Calculated properties

When Ba5BiAsO2 [#8] (on the lattice of Ba5BiSbO2) is calculated with DFT (r2SCAN), the electron effective mass is 0.98 m₀.

When GeSi4C7 [Amm2] is calculated with rev-vdW-DF2, the DOS within ~0.4 eV of EF is 0.240 states/eV per atom.